Simulation summary

Task: estimate the the study of doping limits (r2SCAN, against HSE06's band edges) result for SiC in R3m.
Answer: p-type doping limit above the VBM -0.69 eV and E<sub>C</sub> − E<sub>F</sub> at the n-type doping limit -1.60 eV

Task: estimate the the study of doping limits (r2SCAN, against HSE06's band edges) result for Ni<sub>3</sub>Th<sub>3</sub>Sb<sub>4</sub> in I-43d.
Answer: p-type doping limit above the VBM -0.70 eV and E<sub>C</sub> − E<sub>F</sub> at the n-type doping limit -0.73 eV

Task: estimate the the study of doping limits (r2SCAN+rVV10, against HSE06's band edges) result for PdK<sub>2</sub>Se<sub>2</sub> in Immm.
Answer: p-type doping limit above the VBM -1.03 eV and E<sub>C</sub> − E<sub>F</sub> at the n-type doping limit -0.48 eV

Q: What does the study of doping limits (r2SCAN+rVV10, against HSE06's band edges) give for SnHg<sub>2</sub>Se<sub>4</sub> in I-4?
A: The p-type doping limit above the VBM is 0.38 eV and the E<sub>C</sub> − E<sub>F</sub> at the n-type doping limit is -0.49 eV.

Q: What does the study of doping limits (r2SCAN, against HSE06's band edges) give for ordered Mg<sub>0.5</sub>Cd<sub>0.5</sub>O in Pna2<sub>1</sub>?
A: The p-type doping limit above the VBM is 0.49 eV and the E<sub>C</sub> − E<sub>F</sub> at the n-type doping limit is -1.66 eV.

Task: estimate the the study of doping limits (r2SCAN+rVV10, against HSE06's band edges) result for SnSrBa in Pnma.
Answer: p-type doping limit above the VBM -0.52 eV and E<sub>C</sub> − E<sub>F</sub> at the n-type doping limit -0.91 eV

Task: estimate the the study of doping limits (r2SCAN+rVV10, against HSE06's band edges) result for SnZnCs<sub>2</sub>S<sub>4</sub> in Fddd.
Answer: p-type doping limit above the VBM 0.76 eV and E<sub>C</sub> − E<sub>F</sub> at the n-type doping limit 1.00 eV

Task: estimate the the study of doping limits (r2SCAN, against HSE06's band edges) result for Sn<sub>2</sub>RbCsP<sub>2</sub> in P2<sub>1</sub>/m.
Answer: p-type doping limit above the VBM -0.02 eV

Q: What does the study of doping limits (r2SCAN, against HSE06's band edges) give for Lu<sub>3</sub>Sb<sub>5</sub>O<sub>12</sub> in I-43m?
A: The p-type doping limit above the VBM is 1.00 eV and the E<sub>C</sub> − E<sub>F</sub> at the n-type doping limit is 1.19 eV.

Task: estimate the the study of doping limits (r2SCAN, against HSE06's band edges) result for ilmenite-type BiNaO<sub>3</sub>.
Answer: p-type doping limit above the VBM 2.00 eV and E<sub>C</sub> − E<sub>F</sub> at the n-type doping limit -1.53 eV

Task: estimate the the study of doping limits (r2SCAN, against HSE06's band edges) result for monoclinic AgO.
Answer: p-type doping limit above the VBM -0.21 eV

Task: estimate the the study of doping limits (r2SCAN, against HSE06's band edges) result for CaCdO<sub>4</sub> in P2<sub>1</sub>/c.
Answer: p-type doping limit above the VBM -0.70 eV

Task: estimate the the study of doping limits (r2SCAN+rVV10, against HSE06's band edges) result for GaGeSe in R-3m.
Answer: p-type doping limit above the VBM -0.79 eV and E<sub>C</sub> − E<sub>F</sub> at the n-type doping limit -0.24 eV

Task: estimate the the study of doping limits (r2SCAN+rVV10, against HSE06's band edges) result for Ag2HgI4 in P2/m.
Answer: p-type doping limit above the VBM 0.04 eV and E<sub>C</sub> − E<sub>F</sub> at the n-type doping limit 0.68 eV

Q: What does the study of doping limits (r2SCAN, against HSE06's band edges) give for zinc-blende BeTe?
A: The p-type doping limit above the VBM is -0.96 eV and the E<sub>C</sub> − E<sub>F</sub> at the n-type doping limit is 0.62 eV.

Q: What does the study of doping limits (r2SCAN+rVV10, against HSE06's band edges) give for AlCu<sub>3</sub>Rb<sub>2</sub>S<sub>4</sub> in Ibam?
A: The p-type doping limit above the VBM is -0.11 eV and the E<sub>C</sub> − E<sub>F</sub> at the n-type doping limit is 1.73 eV.